substitutional B on the W site in amorphous W39Si23N38, unweighted average over sites / PBEsol on r2SCAN geometries (remark: not checked against measurements; a learned potential made the glass) / site-substitution energy against elemental bulk B and W 0.71 eV